Within HSE06 hybrid DFT, the Zr-Ni-Ir compound Zr₂Ni₃Ir (#166) (remark: doubtful: it includes the strain energy of another functional's geometry) is found to have a mixing energy relative to ZrNi₂ and ZrIr₂ in the Fd3̄m structure of -98.79 meV atom⁻¹.